| formula | system | theory | remark | result |
|---|---|---|---|---|
| vacuum-separated ZrO2 (001) slab containing 12 cation planes and constructed from the non-centrosymmetric orthorhombic structure (space group Pca2_1) | polar axis: c, supercell: 1×2, negative-to-positive face transfer: 1 O²⁻ per 53 Å² | r2SCAN+rVV10 | not checked against measurements | effective coordination number in cation layer 7 (counted from the polarization's positive face) 6.8; effective coordination number in cation layer 8 (counted from the polarization's positive face) 6.8; effective coordination number in cation layer 9 (counted from the polarization's positive face) 6.8; effective coordination number in cation layer 10 (counted from the polarization's positive face) 6.7; effective coordination number in cation layer 11 (counted from the polarization's positive face) 6.4; effective coordination number in cation layer 12 (counted from the polarization's positive face) 5.1 |
| a free-standing (111) film of 8 cation layers cut from monoclinic (P21/c) Hf0.5Zr0.5O2 | Hf and Zr in alternate planes, in-plane lattice relaxed, with areas as cut, bare | r2SCAN+rVV10 | not checked against measurements | effective coordination number in cation layer 7 (counted from the face with the higher vacuum level) 6.7; effective coordination number in cation layer 8 (counted from the face with the higher vacuum level) 5.6 |
| vacuum-separated HfO2 (011) slab containing 8 cation planes and constructed from the non-centrosymmetric orthorhombic structure (space group Pca2_1) | polar axis along c, 1 H2O adsorbed on each surface per 37 Å² cell | r2SCAN+rVV10 | not checked against measurements | effective coordination number in cation layer 7 (counted from the polarization's positive face) 6.4; effective coordination number in cation layer 8 (counted from the polarization's positive face) 5.7 |